Calculations on Y3AgAu2Zn2In in Amm2 with r2SCAN yield a bulk elastic modulus of 89 GPa.